First-principles data

GFN1-xTB (tight binding) gives CaF2-type cobalt disilicide (remark: without LO-TO splitting) a maximum zone-center phonon frequency (no LO-TO splitting) of 337 cm-1.

GW (G0W0@PBE) gives cubic potassium metaniobate a calculated E_g (direct) of 3.192 eV.

PET-OMat-S (machine-learned potential) gives rhombohedral InSc3YN5 (space group R3m, #160) (+1.5% shear strain between [1-100] and [0001]) a strain energy of 0.837 meV atom⁻¹ and a τ of 1.451 GPa.

HSE06 gives trigonal GeBi3SbS7 (space group P3m1, #156) a calculated E_g (direct) of 1.024 eV.